DFT results

crystal & space group & functional & remark & heat of formation [eV/atom] \\
\hline
Ge3Sn & P-4m2 & HSE06 & doubtful: it includes the strain energy of another functional's geometry & 0.05 \\
K2BaSnI6 & R3 & r²SCAN & - & -1.58 \\
GaPSSe3 & P1 & PBEsol & - & -0.31 \\
Mo3Ni2 & C2/m & rev-vdW-DF2 & doubtful: it includes the strain energy of another functional's geometry & -0.03 \\